When Ag5AsBr2 (space group No. 166) is calculated with DFT (r2SCAN) (remark: doubtful: it includes the strain energy of another functional's geometry), the formation energy is -0.1 eV per atom.
We ran MACE-MPA-0 (machine-learned potential) on Sb4PI (space group No. 99) (remark: doubtful: it includes the strain energy of another functional's geometry) and found that its formation energy is 0.1 eV per atom.
When Li6PdV2F18 (space group C2) is calculated with PBE+U, the formation energy is -2.9 eV per atom.
We ran SevenNet-l3i5 (machine-learned potential) on Mg2YTaO6 (space group No. 123) and found that its formation energy is -2.2 eV per atom.